The reaction Si2H6(g) → Si2H5* + H* (dissociative adsorption) at two neighbouring rebonded atoms at a step's foot (bare Si and bare Si) on clean Si(001)-2×1 with rebonded SB steps (4.73 nm² cell) was studied in transition-state theory on HSE06-D3(BJ)//r2SCAN+rVV10 (remark: r2SCAN+rVV10 missed its lab check on barriers; the steps were kept buckled, though a level form with spins is lower in some methods), where its common logarithm of the barrier-crossing frequency per free site, in s⁻¹, from the gas at 1 Torr and 1000 °C equals 4.3.

The reaction OH* + EtSH → SEt* + H2O (surface group's replacement) on α-cristobalite SiO2(101) with 4.9 single silanols per nm² (1.63 nm² cell) was studied in transition-state theory on ωB97M-V//r2SCAN+rVV10 (remark: not checked against measurements), where its common logarithm of the barrier-crossing frequency per free site, in s⁻¹, from the gas at 1 Torr and 100 °C equals -15.0, its common logarithm of the barrier-crossing frequency per free site, in s⁻¹, from the gas at 1 Torr and 200 °C equals -11.8, its common logarithm of the barrier-crossing frequency per free site, in s⁻¹, from the gas at 1 Torr and 300 °C equals -9.6, its common logarithm of the barrier-crossing frequency per free site, in s⁻¹, from the gas at 1 Torr and 400 °C equals -8.1, its base-10 logarithm of the rate constant (s⁻¹) at 100 °C, with the adsorbed state as the initial state equals -10.5 and its base-10 logarithm of the rate constant (s⁻¹) at 200 °C, with the adsorbed state as the initial state equals -5.7.